At the r2SCAN+rVV10 level, the reaction O-Hf(NEtMe)3* + O → O-HfO(NEtMe)2* + NEtMe (ligand's substitution by a radical; following O-H* + Hf(NEtMe)4 → O-Hf(NEtMe)3* + HNEtMe; the grafted Hf is bonded to two O of the surface) on m-HfO<sub>2</sub>(-111) surface with mixed hydroxylation, 2.3 bridging and 2.3 terminal OH per nm² (1.31 nm² supercell) shows a Hf–O distance for the bond formed in the reaction, in the product of 1.91 Å.